DFT results

compound & space group & functional & calculated electronic band gap [eV] \\
\hline
ZrTiS$_{2}$Se$_{2}$ & P3m1, no. 156 & LDA & 0.0 \\
Nb$_{2}$TaTi$_{3}$C$_{6}$ & P2/m, no. 10 & r²SCAN & 0.0 \\